Simulation summary

compound  system  theory  remark  result
dissociation of adsorbed PH3 into adsorbed PH2 and H on Ni/Si-terminated NiSi(010) (b < a < c setting)  -  rev-vdW-DF2  not checked against measurements  energy of reaction with all species adsorbed separately -0.70 eV
SiOCH, modeled as methylated amorphous SiO2 with 2.8 Si-CH3 and 1.4 OH per nm²  SiH3(NSi2H6) adsorbed, lateral cell area: 1.45 nm²  transition-state theory on HSE06-D3(BJ)//r²SCAN+rVV10  not checked against measurements; one patch of a glass that a learned potential made; the slab may have a lower form  Arrhenius activation energy for molecular desorption (250 °C) 0.62 eV; decadic logarithm of the molecular desorption rate constant in s⁻¹ at 150 °C 9.3; decadic logarithm of the molecular desorption rate constant in s⁻¹ at 250 °C 10.7; decadic logarithm of the molecular desorption rate constant in s⁻¹ at 350 °C 11.7; decadic logarithm of the molecular desorption rate constant in s⁻¹ at 450 °C 12.3